PBEsol+DMFT gives neutral B on the Fe site (B_Fe) in B2 Fe1 O4 in C2/c (cell size N_atoms = 28) (remark: not the ground state) a max. long-lived d moment (PM state) of 3.885 μ_B and a highest instantaneous on-site magnetic moment of the d electrons of 3.901 μ_B.